Relaxed structures from a DFT study of the gas-phase protolysis ScBr3 + PH3 → Sc(PH2)Br2 + HBr

They can include metastable forms and fragments. Learned potentials proposed many of the starting structures.

A free molecule (2 Br, 2 H, 1 P and 1 Sc atoms, singlet), relaxed in ωB97X-D3(BJ):
6
pbc="F F F"
Sc -0.503 0.125 0.676
Br -0.331 -1.554 2.415
Br -2.307 1.71 0.355
P 1.445 0.342 -0.849
H 0.371 0.463 -1.791
H 1.326 -1.086 -0.805

The reactants' complex (3 Br, 3 H, 1 P and 1 Sc atoms, singlet), relaxed in ωB97X-D3(BJ):
8
pbc="F F F"
Sc -0.033 -0.235 1.497
Br -2.416 -0.731 1.543
Br 1.57 -2.064 1.397
Br 0.737 2.017 2.01
P 0.023 0.177 -1.129
H -0.802 1.191 -1.649
H -0.336 -0.894 -1.967
H 1.257 0.54 -1.701
